## ordered Ba0.5Sr0.5O (P4/mmm)
SCAN results
remark: doubtful: it includes the strain energy of another functional's geometry
mixing energy relative to BaO and SrO in the Fm-3m structure: 59.74 meV/atom

## ordered Ba0.75Sr0.25O (Pm-3m)
r2SCAN results
remark: doubtful: the cell and its end members may not have kept one structure
mixing energy relative to BaO and SrO in the Fm-3m structure: 36.04 meV/atom